First-principles data

Calculations on Na₅AmO₄ [Immm] with DFT (r2SCAN) yield a magnetization of 0.47 T and a spin polarisation P(EF) of 95 %. Calculations on NaCaUBr₆ [P-31c] with r2SCAN+U yield a magnetization of 0.11 T. Calculations on CaSc₅In₃ [P6₃/mcm] with DFT (r2SCAN) yield a magnetization of 0.099 T and a spin polarisation P(EF) of 75 %. With DFT (r2SCAN), we obtain for Rb₂PuF₇ [C2/c] a magnetization of 0.22 T. Calculations on Ca₂FeAl₂Si₄BO₁₆ [P-1] with r2SCAN+U yield a magnetization of 0.21 T. With r2SCAN+rVV10, we obtain for GdScCl6 [C2] a magnetization of 0.36 T. With DFT (r2SCAN), we obtain for Ca₂Ag₄F₉ [C2/c] a magnetization of 0.053 T and a spin polarisation P(EF) of -100 %. Calculations on MnPdP [P4/nmm] with DFT (r2SCAN) yield a magnetization of 0.59 T and a spin polarisation P(EF) of -36 %. With DFT (r2SCAN), we obtain for TiCoGe [Pnma] a magnetization of 0.24 T and a spin polarisation P(EF) of -7 %. Calculations on Gd(TeO₃)F [P2₁/m] with DFT (r2SCAN) yield a magnetization of 0.74 T. With DFT (r2SCAN), we obtain for CrMnIr₄Ga₂ [P4/mmm] a magnetization of 0.63 T and a spin polarisation P(EF) of 96 %. Calculations on Pd₂PtAu [P4/mmm] with DFT (r2SCAN) yield a magnetization of 0.18 T and a spin polarisation P(EF) of -52 %. With DFT (r2SCAN), we obtain for Li8AmO6 [R-3] a magnetization of 0.41 T. Calculations on Co5In [Cmmm] with DFT (r2SCAN) yield a magnetization of 1.45 T and a spin polarisation P(EF) of -68 %. Calculations on CuFeIrO₆ [P-31c] with r2SCAN+U yield a magnetization of 0.73 T and a spin polarisation P(EF) of 23 %. With r2SCAN+rVV10, we obtain for GaV₄Te₈ [F-43m] a magnetization of 0.24 T and a spin polarisation P(EF) of 66 %.